Computed values

formula  symmetry  case  functional  remark  γ_surf [J m⁻²]
Ga3Al2As3Sb2  Cm  (010) surface, 8.3 Å film  DFT (PBEsol)  -  0.63
Cd2 Cs1 K1 Sb2(11-20) slab  #164  4.8 Å slab  r2SCAN+SOC  -  0.33
Se1 Te2 Zn3(010) slab  #9  6.3 Å slab  Stillinger-Weber (force field)  -  0.80
Ir1 Rh2 Ti3(110) slab  #123  8.2 Å slab  DFT (PBEsol)  -  2.28
Pb2 S3 Sn1(010) slab  #44  8.8 Å slab  r2SCAN meta-GGA  -  0.28
Ga2 Ir2 Ta2 Zr1(10-11) slab  #166  7.4 Å slab  HSE06 hybrid DFT  doubtful: it includes the strain energy of another functional's geometry  2.39
Co1 Ge3 La1(100) slab  #107  6.5 Å slab  HSE06 hybrid DFT  doubtful: it includes the strain energy of another functional's geometry  1.12
CrCo5  Cm  (010) surface, 6.2 Å film  r2SCAN meta-GGA  doubtful: the cells may be in different spin or electronic states, so their differences needn't come from the stated change  2.50
Ge2 Nb1 Sc2 Ti1(001) slab  #115  14.6 Å slab  r2SCAN meta-GGA  -  1.01
Pt2Pd2Ni5  C2/m  (100) surface, 5.2 Å film  MACE-MPA-0 (machine-learned potential)  -  1.90
Sn4SbP2  R-3m  (10-11) surface, 10.5 Å film  WC  doubtful: it includes the strain energy of another functional's geometry  0.53
Ca2 Cu1 Pd2(100) slab  #43  4.8 Å slab  HSE06 hybrid DFT  doubtful: it includes the strain energy of another functional's geometry  0.98
Si1 Ti8(100) slab  #139  8.6 Å slab  DFT (PBEsol)  -  2.14
tetratantalum hafnium pentacarbide(110) slab  #87  10.0 Å slab  PET-OMat-S (machine-learned potential)  -  2.20
Cl1 H1 O1 Sr1(11-20) slab  #186  8.2 Å slab  r2SCAN meta-GGA  -  0.50
Ga2Al3As3Sb2  Imm2  (100) surface, 8.3 Å film  optB86b-vdW  doubtful: it includes the strain energy of another functional's geometry  0.75
CrPtNi3  C2/m  (100) surface, 6.3 Å film  r2SCAN+rVV10  -  2.60
TaCo4Al5  P4/mmm  (110) surface, 6.0 Å film  HSE06 hybrid DFT  doubtful: it includes the strain energy of another functional's geometry  2.50
Ba1 Ca1 La1(100) slab  #129  7.8 Å slab  PET-OMat-S (machine-learned potential)  -  0.43
InGaTe3  Cc  (010) surface, 12.8 Å film  HSE12s  doubtful: it includes the strain energy of another functional's geometry  0.25
Mg2Cd3SSe4  R3m  (11-20) surface, 8.4 Å film  LAK  doubtful: it includes the strain energy of another functional's geometry  0.45
Ge1 Mn2(001) slab  #139  12.3 Å slab  DFT-LDA  doubtful: it includes the strain energy of another functional's geometry  1.12
Cu1 Rb2 Se4 Ta1(010) slab  #70  10.4 Å slab  HISS  doubtful: it includes the strain energy of another functional's geometry  0.22
Co1 Pt1 Zn2(110) slab  #225  6.2 Å slab  DFT (PBEsol)  -  1.80